First-principles data

At the MACE-MPA-0 (machine-learned potential) level, BeZn2OTe2 (P63mc) shows a volume of 21.5 Å³ per atom.